Crystal & Case & Theory & Remark & Oxygen partial atomic charge (IAO scheme, ground state) [e] \\
\hline
(001) silicon with HfO$_2$ over an interlayer of SiO$_2$ & O atom (bonded to 2 Si at 1.64 Å with an angle of 134°; 3.1 Å from the defect's centre; 0.8 Å into the amorphous SiO2 from the Si/SiO2 interface at the channel's upper face) at interstitial H (charge -1; 2.2 Å into the amorphous SiO2 from the Si/SiO2 interface at the channel's upper face) in a stack & hybrid DFT (HSE06) & one small model of the interface; includes a wider rearrangement of the stack & -0.91 \\
SiO$_2$/Si(001) stack (structure 2) & O atom (bonded to 2 Si at 1.61 to 1.62 Å with an angle of 159°; 3.5 Å from the defect's centre; 0.2 Å into the Si from the interface) at a Si dangling bond (backed by three O) (charge 0; spin moment 1 μB; 2.6 Å into the amorphous SiO2 from the interface) in a stack & hybrid DFT (HSE06) & one small model of the interface & -0.91 \\